## CHC adsorbed on Pt(111), 1.29 nm² cell
RPBE//rev-vdW-DF2 results
remark: the surface itself rearranges
mean formation energy per adsorbate (3.1 per nm², against CH4(g) and H2(g)): 3.70 eV
mean formation energy per adsorbate (4.7 per nm², against CH4(g) and H2(g)): 3.74 eV
mean formation energy per adsorbate (5.4 per nm², against CH4(g) and H2(g)): 3.80 eV
mean formation energy per adsorbate (6.2 per nm², against CH4(g) and H2(g)): 4.01 eV

## CoSi2 (space group Fm-3m, no. 225), isolated 1.24 nm thick (100) slab, 9 atomic layers, both faces Si-terminated, with 7.1 H atoms/nm² adsorbed in an ordered layer on the top face, 300 K, current along [001]
r2SCAN meta-GGA results
remark: not checked against measurements
ballistic conductance per width (Fermi level shifted by -0.2 eV): 12.3 G₀/nm
ballistic conductance per width (Fermi level shifted by -0.1 eV): 12.4 G₀/nm
ballistic conductance per width (Fermi level shifted by +0.1 eV): 11.6 G₀/nm
ballistic conductance per width (Fermi level shifted by +0.2 eV): 10.9 G₀/nm

## layered hexagonal (held flat) GaN with Zn on 16.7% of the cation sites and Zr on 16.7% of the cation sites, stress-free, one quasi-random Ga32Zn8Zr8N48 cell
HSE06 on r2SCAN+rVV10 geometries results
remark: not checked against measurements
highest filled level relative to the wurtzite phase's (aligned at the anions): 0.33 eV
lowest empty level relative to the wurtzite phase's (aligned at the anions): 0.04 eV

## amorphous SiO2 film surface with an areal OH density of 4.1/nm², reaction triazole → C2H2N3* + H* (by N-H scission, opening one of the surface's Si-O bonds; triazole = 1,2,4-triazole), 1.45 nm² cell, gas at 10 Pa
transition-state theory on ωB97M-V//r2SCAN+rVV10 results
remark: r2SCAN+rVV10 missed its lab check on sticking probabilities; one patch of a glass that a learned potential made; the slab has a lower form; with estimated vibrations
log10 of the rate constant of the reaction from the adsorbed state in s⁻¹ (250 °C): -3.9